First-principles data

Rb2PbO3 in Cmc21 by HSE06+D3 -> computed bandgap energy 2.91 eV
NiMn₂N₂ in I4/mmm, (110)-oriented surface by r2SCAN meta-GGA (remark: on (110), with the saddle 0.07 eV below the gas) -> dissociative adsorption barrier of gas-phase H₂O (r2SCAN) 0.00 eV
Fe₁₇Ni₁₂ in I4̄3m by r2SCAN meta-GGA -> calculated density 8.23 g cm⁻³, E_hull (compound itself excluded from the hull) 78 meV per atom, atomisation energy per atom 4.67 eV/atom, DOS at EF 0.72 per eV per atom
Ag₂HgSnTe₄ in I4̄, (213)-oriented surface by r²SCAN+rVV10 -> γ_surf 0.42 J/m²